Computed values

formula  space group  system  method  IP [eV]
(100) MgZn2O3 surface  Pmn21, #31  9.7 Å thick layer  AM05  5.39